First-principles data

Mn ad-cluster of 4 atoms on Al(111), lowest-energy isomer identified, without surface reaction / r2SCAN+rVV10 (remark: this method missed its lab check; rests on an intact structure that is metastable against reacting with the surface) / E$_{frag}$ (2 + 2 atoms, fragments adsorbed) 1.06 eV
Cu_4 on clean GaAs(110), lowest-energy isomer identified, without surface reaction / rev-vdW-DF2 (remark: the same calculation in r2SCAN+rVV10 missed its lab check; an atom lies within the surface; includes a change of depth between the clusters; rests on an intact structure that is metastable against reacting with the surface) / E$_{frag}$ (2 + 2 atoms, fragments adsorbed) 0.43 eV